First-principles data

formula  space group  case  method  remark  result
m-hafnium oxide  -  lanthanum–copper complex (La$_\text{Hf}$–Cu$_\text{i}$), charge -1, spin 1/2, about C1 symmetry, nucleus: Cu with 3 O at 1.94 to 2.23 Å and 4 Hf at 2.59 to 2.77 Å, part of the defect and with the most spin  PBEsol on HSE06 geometries  transition-metal guests' couplings missed their lab check; this charge is never the stable one; the orbital term is left out, and may be large  anisotropic part (A∥ − A$_{iso}$)/2 of the ⁶³Cu hyperfine interaction 37.6 MHz
elementary step CH$_{3}$CH(CH$_{3}$)NCHCHNC(CH$_{3}$)CH$_{3}$* + * → CH$_{3}$C(CH$_{3}$)NCHCH* + CH$_{3}$CH(CH$_{3}$)N* on Al-terminated Ni$_{2}$Al$_{3}$(10-11)  -  -  rev-vdW-DF2  -  r(C···N) of the scissile bond in the transition structure 2.16 angstrom; imaginary frequency of the transition state (magnitude, rigid slab) 372 cm⁻¹; net Bader charge of the adsorbate at the transition state -2.93 e; ΔZPE‡ (forward) -0.09 eV
GaN capped with SiO$_{2}$ on its polar surfaces  -  N atom (bonded to 3 Ga at 1.87 to 1.94 Å and 1 Ge at 2.03 Å; bonded to the added Ge; 1.6 Å into the GaN from the interface at the Ga face (0001) of GaN) at a Ga dangling bond (backed by three N) with Ge in place of the Ga (charge 0; 0.4 Å into the GaN from the interface at the Ga face (0001) of GaN) in a stack  r²SCAN ΔSCF on HSE06 geometries  atoms' shifts narrowly missed their lab check; one small model of the interface  E$_{B}$(N 1s, with defect) − E$_{B}$(N 1s, same atom without defect) -0.05 eV
interstitially incorporated Mo in amorphous Hf$_{2}$Si$_{2}$O$_{5}$N$_{2}$  -  averaged over the lowest-energy site in each cell  DD-PBE0 on r²SCAN geometries  not checked against measurements; a learned potential made the glass  ε(+4/+5) − E$_{v}$ 1.01 eV; ε(+3/+4) − E$_{v}$ 1.50 eV; ε(+2/+3) − E$_{v}$ 2.57 eV; ε(0/+2) − E$_{v}$ 3.46 eV
rhodium aluminide  #221  magnesium diffusion by exchange with a vacancy, on the Al sublattice, in a pair with one Al vacancy  optB86b-vdW on r²SCAN geometries  not checked against measurements  solute–vacancy binding enthalpy at 0 K (positive when the pair is bound) -0.08 eV
indium gallium oxide (amorphous, 1 In per 2 Ga)  -  In atom (bonded to 6 O; 3.67 Å from the defect) at interstitial H (charge -1; as a hydroxyl; nearest metals Ga at 2.5 Å, Ga at 2.5 Å, Ga at 2.5 Å, Ga at 2.6 Å and In at 2.8 Å)  HSE06 on r²SCAN geometries  such values missed their lab check, which had only other elements; a learned potential made the glass; metals trap two of the electrons, and in HSE06 such forms are almost never as stable as charge +1; includes a lasting rearrangement of the glass  ¹¹⁵In NMR quadrupolar coupling parameter C_Q -173 MHz
insertion reaction ZrCl$_{4}$ + SiHCl → Zr(SiHCl$_{2}$)Cl$_{3}$ in the gas phase  -  -  ωB97X-D3(BJ)  -  d(Zr-Cl) for the reacting bond of reactant 1 2.31 angstrom; MBO of the reacting Zr–Cl bond in reactant 1 1.12; Hirshfeld partial charge on the Zr atom of the first reactant 0.63 e
β-Ga2O3  C2/m  Hf on Ga's site next to a vacancy of O, on the Ga site with 6 O neighbours at a mean 2.00 Å and the O site with 4 Ga neighbours at a mean 2.01 Å, net spin 1 μB at charge +2 and 0 μB at charge +1, in a metastable form at charge +2 and +1  r²SCAN + one-dimensional multiphonon theory with HSE06 coupling  one charge is never the lowest (negative U); the pair isn't bound at some charges; the host also self-traps holes; the repulsion is overstated; such values missed their lab check badly, and real capture can be far faster  hole-capture cross section of the +1 charge state at room temperature, direct multiphonon process 4.1e-21 cm²
amorphous In-Zn oxide (In:Zn = 1:2)  -  O atom (neighbours Zn at 1.89 Å (which has 4 O), Zn at 1.90 Å (4 O), In at 2.19 Å (5 O); 3.12 Å from the defect) at an O vacancy (charge 0; the missing O was bonded to 2 In and 2 Zn; nearest metals Zn at 1.5 Å, Zn at 1.6 Å, In at 2.3 Å, In at 2.6 Å and Zn at 2.9 Å)  r²SCAN with a full core hole  such values missed their lab check; a learned potential made the glass  chemical shift of the O K absorption edge onset vs. the same atom with the defect absent -0.35 eV; defect-induced shift of the same atom's O K-edge absorption centroid 0.09 eV
S substituted on the Co site at the CoSi$_{2}$ (fluorite) Σ5 (310)[001] symmetric tilt boundary  -  solute coverage of 1.12 nm⁻²  DFT (PBEsol)  not checked against measurements; a lower structure may exist; a lower, rearranged form isn't counted  ΔE$_{seg}$, most stable site, referenced to the like site in bulk CoSi$_{2}$ (negative for binding) -0.31 eV
the reaction Ir(CH2CHCH2)(CO)3* → Ir(CO)3* + CH2CHCH2* on Ir(211) precovered with 5.5 H per nm²  -  1.82 nm² cell  harmonic transition-state theory on r²SCAN+rVV10//rev-vdW-DF2  the same calculation in rev-vdW-DF2 missed its lab check on clean surfaces' barriers; the barrier may be far too high, as the path may not begin at the reactant's lowest pose; may be too fast, as any rise to the separated fragments isn't counted  base-10 logarithm of the reaction probability per incident gas molecule at 300 °C, if not blocked by the layer 0.0
RuTi  #221  Y in solid solution, chemical potentials bounded by the elemental phases or spontaneous vacancy formation, competing compounds not considered  optB86b-vdW on r²SCAN geometries  the same calculation in r2SCAN missed its lab check; this route is in doubt  equilibrium E$_{a}$ for Ti-vacancy-assisted diffusion from the ground-state site, Ru-rich 4.31 eV; Ti-rich equilibrium activation enthalpy of diffusion via V_Ti, with its most stable site as the zero of energy 5.84 eV
the gas-phase abstraction Ru(cymene)(tmm) + F → Ru(cyclo[C(C(CH3)2)CHCHC(CH3)CHCH])(tmm) + HF  -  cymene: p-cymene, tmm: trimethylenemethane  ωB97X-D3(BJ)  -  d(C-H) for the reacting bond of reactant 1 1.10 angstrom; MBO of the reacting C–H bond in reactant 1 0.92; Hirshfeld partial charge on the Ru atom of the first reactant 0.34 e; Hirshfeld charge of the reaction-site C atom in the first reactant -0.03 e
SiH$_{2}$I$_{2}$* → SiH$_{2}$I* + I* on NiSi(111) (Ni/Si-terminated) with 1.9 nm⁻² of preadsorbed acetylacetonate  -  1.54 nm² cell, acac: acetylacetonate  r²SCAN+rVV10//rev-vdW-DF2  the same calculation in rev-vdW-DF2 missed its lab check on clean surfaces' barriers; no saddle was found on the path  peak energy of the proposed reaction pathway with respect to the adsorbed reactant 0.10 eV; maximum energy along the proposed path relative to the separately adsorbed products 1.68 eV
gallium zinc oxide (amorphous, 1 Ga per 1 Zn)  -  O atom (neighbours Zn at 1.88 Å (which has 4 O), Ga at 1.92 Å (5 O), Zn at 1.95 Å (4 O); 2.62 Å from the defect) at interstitial H (charge -1; as H on metal; nearest metals Ga at 1.5 Å, Zn at 2.8 Å, Zn at 2.9 Å, Ga at 3.1 Å and Ga at 3.2 Å)  HSE06 ΔSCF on r²SCAN geometries  not checked against measurements; a learned potential made the glass; usually not the lowest form at this charge; without the cell's charged background, about 0.2 eV higher per unit of positive charge  O 1s XPS binding energy shift vs. the mean over O atoms in the defect-free film -0.91 eV
otherwise H-passivated (110) surface of Si  -  band of the umbrella of CH3 bonded to Si (one mode per cell) at the reacting site after the step Ga(CH3)3(g) → Ga(CH3)2* + CH3* (at two bonded surface atoms (bare Si and bare Si)), computational cell 1.3 nm² in area  DFT (PBEsol)  the product may have lower forms  harmonic wavenumber 1188 cm⁻¹